PtCu2 [P-3m1], (0001)-plane biaxial strain: +1.5%; GGA-PBE; strain normal to the (0001) plane -1.232 %